DFT results

According to optB88-vdW, 3R-AgO₂Sc has a calculated smallest direct gap of 3.026 eV.

According to HISS, a sheet of W2S3Te (C2/m) (4 layers) has an electron affinity χ of 3.4 eV.

At the DFT (PBEsol) level, the neutral selenium vacancy (V_{Se}) (site 5 of 6) in Cd₇S₂Se₆Zn (#6) (vs. pure elements, 32 atoms/cell) shows a formation energy E_f of 2.8 eV.

According to HSE12s, CoGeSc₂Si (#12) has a calculated electronic band gap of 0.0 eV.